Calculated properties

Task: estimate the binary-encounter-Bethe (BEB) theory on Hartree-Fock orbitals with an ωB97M-V threshold result for gaseous Hf(NMe2)3(OSiH3) (name: tris(dimethylamido)(siloxo)hafnium) (remark: not checked against measurements).
Answer: total electron-impact ionization cross section at 8 eV 0.00677 Å², total electron-impact ionization cross section at 10 eV 0.906 Å², total electron-impact ionization cross section at 12 eV 1.97 Å², total electron-impact ionization cross section at 15 eV 4.63 Å², total electron-impact ionization cross section at 20 eV 11.4 Å² and total electron-impact ionization cross section at 30 eV 21.8 Å²

Task: estimate the binary-encounter-Bethe (BEB) theory on Hartree-Fock orbitals with an ωB97M-V threshold result for gaseous Ru(MeCp)(dmpd) (name: (2,4-dimethylpentadienyl)(methylcyclopentadienyl)ruthenium) (remark: not checked against measurements).
Answer: total electron-impact ionization cross section at 8 eV 0.412 Å², total electron-impact ionization cross section at 10 eV 1.90 Å², total electron-impact ionization cross section at 12 eV 3.96 Å² and total electron-impact ionization cross section at 15 eV 7.40 Å²

Task: estimate the binary-encounter-Bethe (BEB) theory on G0W0 levels//ωB97X-D3(BJ) result for gaseous Cu(C2H4) (name: (ethylene)copper) (remark: not checked against measurements).
Answer: total electron-impact ionization cross section at 8 eV 0.614 Å², total electron-impact ionization cross section at 10 eV 1.33 Å², total electron-impact ionization cross section at 12 eV 2.10 Å², total electron-impact ionization cross section at 15 eV 3.30 Å², total electron-impact ionization cross section at 20 eV 5.25 Å² and total electron-impact ionization cross section at 30 eV 7.97 Å²

Task: estimate the binary-encounter-Bethe (BEB) theory on Hartree-Fock orbitals with an ωB97M-V threshold result for gaseous Co(NH2)(cod) (name: amido(1,5-cyclooctadiene)cobalt) (remark: not checked against measurements).
Answer: total electron-impact ionization cross section at 8 eV 0.261 Å², total electron-impact ionization cross section at 10 eV 0.886 Å², total electron-impact ionization cross section at 12 eV 1.83 Å², total electron-impact ionization cross section at 15 eV 3.93 Å², total electron-impact ionization cross section at 20 eV 8.49 Å² and total electron-impact ionization cross section at 30 eV 15.7 Å²

Q: What does binary-encounter-Bethe (BEB) theory on G0W0 levels//ωB97X-D3(BJ) give for gaseous HfEt(NMe2) (name: (dimethylamido)(ethyl)hafnium) (remark: not checked against measurements; the spin-orbit correction may lower a closed shell slightly too much)?
A: The total electron-impact ionization cross section at 8 eV is 1.13 Å², the total electron-impact ionization cross section at 10 eV is 2.49 Å², the total electron-impact ionization cross section at 12 eV is 3.96 Å², the total electron-impact ionization cross section at 15 eV is 6.47 Å², the total electron-impact ionization cross section at 20 eV is 11.1 Å² and the total electron-impact ionization cross section at 30 eV is 17.0 Å².

Task: estimate the binary-encounter-Bethe (BEB) theory on G0W0 levels//ωB97X-D3(BJ) result for gaseous Co(CO)2(NO)(NCMe) (name: (acetonitrile)dicarbonyl(nitrosyl)cobalt) (remark: not checked against measurements; spin-contaminated).
Answer: total electron-impact ionization cross section at 8 eV 0.119 Å², total electron-impact ionization cross section at 10 eV 0.789 Å², total electron-impact ionization cross section at 12 eV 1.50 Å², total electron-impact ionization cross section at 15 eV 2.62 Å², total electron-impact ionization cross section at 20 eV 6.13 Å² and total electron-impact ionization cross section at 30 eV 12.2 Å²

Q: What does binary-encounter-Bethe (BEB) theory on Hartree-Fock orbitals with an ωB97M-V threshold give for gaseous Mg(NEtMe)2 (name: bis(ethylmethylamido)magnesium) (remark: not checked against measurements)?
A: The total electron-impact ionization cross section at 8 eV is 0.203 Å², the total electron-impact ionization cross section at 10 eV is 0.988 Å², the total electron-impact ionization cross section at 12 eV is 1.87 Å², the total electron-impact ionization cross section at 15 eV is 3.90 Å², the total electron-impact ionization cross section at 20 eV is 8.89 Å² and the total electron-impact ionization cross section at 30 eV is 16.3 Å².

Q: What does binary-encounter-Bethe (BEB) theory on G0W0 levels//ωB97X-D3(BJ) give for gaseous AsH(NMe2) (name: (dimethylamido)hydridoarsenic) (remark: not checked against measurements)?
A: The total electron-impact ionization cross section at 8 eV is 0.164 Å², the total electron-impact ionization cross section at 10 eV is 0.588 Å², the total electron-impact ionization cross section at 12 eV is 1.39 Å², the total electron-impact ionization cross section at 15 eV is 2.87 Å², the total electron-impact ionization cross section at 20 eV is 5.78 Å² and the total electron-impact ionization cross section at 30 eV is 9.84 Å².

Task: estimate the binary-encounter-Bethe (BEB) theory on G0W0 levels//ωB97X-D3(BJ) result for gaseous Ni(CO)(PF3) (name: carbonyl(trifluorophosphine)nickel) (remark: not checked against measurements).
Answer: total electron-impact ionization cross section at 8 eV 0.00442 Å², total electron-impact ionization cross section at 10 eV 0.479 Å², total electron-impact ionization cross section at 12 eV 0.997 Å², total electron-impact ionization cross section at 15 eV 1.75 Å², total electron-impact ionization cross section at 20 eV 3.61 Å² and total electron-impact ionization cross section at 30 eV 7.40 Å²

Q: What does binary-encounter-Bethe (BEB) theory on G0W0 levels//ωB97X-D3(BJ) give for gaseous SiH2(py) (name: dihydrido(pyridine)silicon) (remark: not checked against measurements)?
A: The total electron-impact ionization cross section at 8 eV is 0.479 Å², the total electron-impact ionization cross section at 10 eV is 1.44 Å², the total electron-impact ionization cross section at 12 eV is 2.65 Å², the total electron-impact ionization cross section at 15 eV is 4.88 Å², the total electron-impact ionization cross section at 20 eV is 8.69 Å² and the total electron-impact ionization cross section at 30 eV is 14.0 Å².

Task: estimate the binary-encounter-Bethe (BEB) theory on G0W0 levels//ωB97X-D3(BJ) result for gaseous Mo(allyl)(CO) (name: (allyl)(carbonyl)molybdenum) (remark: not checked against measurements; a ground state's spin is unsure).
Answer: total electron-impact ionization cross section at 8 eV 0.500 Å², total electron-impact ionization cross section at 10 eV 1.77 Å², total electron-impact ionization cross section at 12 eV 3.21 Å², total electron-impact ionization cross section at 15 eV 5.58 Å², total electron-impact ionization cross section at 20 eV 9.67 Å² and total electron-impact ionization cross section at 30 eV 15.0 Å²

Task: estimate the binary-encounter-Bethe (BEB) theory on G0W0 levels//ωB97X-D3(BJ) result for gaseous SiMe(OEt)2 (name: diethoxo(methyl)silicon) (remark: not checked against measurements).
Answer: total electron-impact ionization cross section at 8 eV 0.0528 Å², total electron-impact ionization cross section at 10 eV 0.328 Å², total electron-impact ionization cross section at 12 eV 0.799 Å², total electron-impact ionization cross section at 15 eV 2.68 Å², total electron-impact ionization cross section at 20 eV 7.35 Å² and total electron-impact ionization cross section at 30 eV 14.4 Å²